DFT results

- hexagonal Dy3NiGaSe7 [P6_3], double counting: following, bands: r2scan, kelvin: 600: r2SCAN+DMFT at 600 K with no U on the anions (remark: 4f levels left out) magnetic-ion character at the poorer band edge in DMFT, set to 0 if gapless or if a wide band determines the gap 21 %
- orthorhombic LaMg2Ni [Cmcm]: the RPA on the bulk modulus (on r2SCAN's orbitals) bulk modulus in the random-phase approximation 62.2 GPa
- tetragonal Hg2Cd2ZnTe5(100) surface [I-4m2]: r2SCAN+rVV10 surface energy γ 0.3 J m⁻²
- orthorhombic Al4CO4 [Cmc2_1]: r2SCAN+rVV10 shear modulus μ 72 GPa, Young's modulus (Y) 185 GPa
- orthorhombic Li3FeSiO5 [Pna2_1]: r2SCAN+U calculated energy gap 3.3 eV
- orthorhombic Rb2Th2Te5 [Cmce]: r2SCAN+rVV10 calculated energy gap 0.5 eV
- cubic Ti4Os3Be [Im-3m]: r2SCAN meta-GGA volume 14 Å³ per atom
- tetragonal Y4ZrN5 [I4/m]: r2SCAN meta-GGA volume 14 Å³ per atom
- rhombohedral Cd4ZnSe5 [R3m]: HSE06+D3 magnetic moment 0.0 μB/atom
- B2 YIr: r2SCAN meta-GGA ΔE_rxn for Y(s) release 0.83 eV per Y atom
- ZnIn2SnP4 [I-4]: DD-RSH-CAM with spin-orbit coupling calculated DD-RSH-CAM E_g(min. direct) − E_g(fundamental) 0.00 eV
- monoclinic Ti6N5 [C2/m]: r2SCAN meta-GGA logarithmic moment ω_log of the Eliashberg spectral function at the r2SCAN level 39.5 meV, clean-limit London penetration depth (r2SCAN) 71 nm, clean-limit coherence length (r2SCAN) 92 nm, spread of SC gap Δ(k) over the FS, r2SCAN 54 %, λ_ep⟨(ħω)²⟩ with the r²SCAN functional 1127 meV²
- CdAlSbSe [R3m]: r2SCAN meta-GGA volume 29 Å³ per atom
- BiCu3Mn4O12 [Im-3], (310) surface: r2SCAN meta-GGA surface energy γ 1.3 J m⁻²
- hexagonal Ir2B3 [P6_3/mmc]: r2SCAN meta-GGA shear strain corresponding to the ideal shear strength 20 %, τ_ideal on (001) along [100] 17.1 GPa
- In2GeI8 [C2/m]: r2SCAN+rVV10 crystallographic density D_x 4.79 g/cc, formation energy ΔE_cp relative to the most competing phases 30 meV atom⁻¹, E_coh 2.41 eV atom⁻¹
- orthorhombic Al2SnO5 [Pnnm]: HSE06 hybrid DFT calculated minimum direct band gap 4.43 eV, crystallographic density D_x 4.20 g/cc, formation energy ΔE_cp relative to the most competing phases 199 meV atom⁻¹
- Nb3Mn3C [Fd-3m], double counting: fixed, bands: pbesol, kelvin: 600: PBEsol+DMFT at 600 K with a fixed double counting magnetic-ion character at the poorer band edge in DMFT, set to 0 if gapless or if a wide band determines the gap 0.00 %
- tetragonal LiCu2SbS4 [I-42m]: r2SCAN+rVV10 enthalpy of formation -0.5 eV atom⁻¹
- orthorhombic SiSe [Cmc2_1]: diffusion Monte Carlo on cohesion (with LDA's fixed nodes) E_coh (DMC) 3.98 eV atom⁻¹
- Zr4MoC4 [I4/m]: r2SCAN meta-GGA K_0 204 GPa
- tetragonal Cr3P [I-4]: r2SCAN meta-GGA shear modulus μ 93 GPa, Young's modulus (Y) 217 GPa
- Ta3AlC2 [P63/mmc], (20-21) surface: r2SCAN meta-GGA surface energy γ 2.5 J m⁻²
- trigonal Cr5Ga(10-14) surface [P-3m1]: r2SCAN meta-GGA surface energy γ 2.4 J m⁻²
- tetragonal MnFe3Si8 [P4/mmm]: r2SCAN meta-GGA crystallographic density D_x 4.99 g/cc, formation energy ΔE_cp relative to the most competing phases 67 meV atom⁻¹, E_coh 4.75 eV atom⁻¹, DOS at the Fermi level 0.33 per eV per atom
- trigonal Y3Cu2Ga(01-14) surface [P-3m1]: r2SCAN meta-GGA surface energy γ 1.1 J m⁻²
- double perovskite Eu2HoTaO6: r2SCAN meta-GGA shear modulus μ 77 GPa, Young's modulus (Y) 199 GPa
- tetragonal NaPd3H2 [P4/mmm]: r2SCAN meta-GGA shear modulus μ 39 GPa, Young's modulus (Y) 105 GPa
- LiInSi2O6 pyroxene: r2SCAN+rVV10 shear modulus μ 63 GPa, Young's modulus (Y) 159 GPa
- trigonal TiMnFe4 [P3m1]: r2SCAN meta-GGA enthalpy of formation 0.0 eV atom⁻¹
- rhombohedral LaHf3N4 [R-3m]: r2SCAN meta-GGA shear modulus μ 154.8 GPa, Young's modulus (Y) 377 GPa
- Cu2TeS [Pca21]: r2SCAN meta-GGA shear modulus μ 28 GPa, Young's modulus (Y) 74 GPa